First-principles data

* α-cristobalite SiO2(101) with 4.9 single silanols per nm², etch step (*O)SiF2(CH3) + H2O(g) → *OH + SiF2(CH3)(OH)(g) (H2O breaking the last Si-O back bond), 1.63 nm² cell: transition-state theory on r²SCAN+rVV10 (remark: this method missed its lab check on barriers) log₁₀[r(1 Torr, 250 °C)/s⁻¹] for reaction from the gas phase (r per free site) -6.6, log₁₀[r(1 Torr, 600 °C)/s⁻¹] for reaction from the gas phase (r per free site) -3.3, log10 of the forward rate constant (s⁻¹) at 25 °C, starting from the adsorbed reactant -13.2, log10 of the forward rate constant (s⁻¹) at 250 °C, starting from the adsorbed reactant -2.6, log10 of the forward rate constant (s⁻¹) at 600 °C, starting from the adsorbed reactant 3.0